DFT results

Formula; Symmetry; System; Theory; Result
tetragonal AlO4V2 (110) surface; I4_1/amd, #141; outermost layer half a plane of Al, subsurface V2O4; r²SCAN; change in distance of the outermost Al atoms from the slab midplane on relaxation 0.04 angstrom
Ruddlesden–Popper Sr3Ti2O7; I4/mmm; (110) surface, ending in half a plane of O over Sr3Ti2O3; r²SCAN; change in distance of the outermost O atoms from the slab midplane on relaxation -0.30 angstrom